DFT results

compound & system & method & remark & result \\
\hline
H/Si0.5Ge0.5(100)-(2×1) at a coverage of one H on each dimer atom & etch step (*Ge)(*Si)Ge(OH)2 + H2O(g) → (*Si)Ge(OH)3 + *GeH (H2O breaking the Ge-Ge back bond; once the site has reacted with 1 H2O), reactive Ge, pre-reaction bond lengths O 1.79, O 1.80, Si 2.40, Ge 2.44 Å, 2.44 Å bond broken, 1.22 nm² supercell & r²SCAN+rVV10 & one random arrangement of the alloy & Ge-O distance at the transition state (a bond that the reaction forms) 1.88 Å; Ge-H distance at the transition state (a bond that the reaction forms) 1.81 Å; scissile O–H bond length in the transition structure 1.19 Å; scissile Ge–Ge bond length in the transition-state geometry 3.78 Å; lower-bound value of the transition structure's imaginary frequency 582 1/cm \\
H-covered Ge(111) with one adatom bound to each topmost Ge & etch step (*Ge)3GeH + MeOH(g) → (*Ge)3Ge(OCH3) + H2(g) (MeOH replacing H), cell area 1.25 nm² & r²SCAN+rVV10 & - & Ge-O distance at the transition state (a bond that the reaction forms) 2.07 Å; H-H distance at the transition state (a bond that the reaction forms) 1.06 Å; scissile O–H bond length in the transition structure 1.18 Å; scissile Ge–H bond length in the transition structure 1.99 Å; lower-bound value of the transition structure's imaginary frequency 1190 1/cm \\